Calculated properties

amorphous phase of InGaZnO4 (3 K/ps quench), Ga atom (bonded to 4 O; 2.93 Å from the defect) at an O vacancy holding two H (charge 0; as two H on metals; the missing O was bonded to 3 Ga; nearest metals Ga at 1.6 Å, Ga at 2.1 Å, Ga at 2.8 Å, Ga at 2.9 Å and Zn at 3.3 Å) / LAK on r2SCAN geometries (remark: such values missed their lab check; a learned potential made the glass; includes a lasting rearrangement of the glass) / quadrupole interaction constant C_Q of the ⁷¹Ga nucleus: 18.2 MHz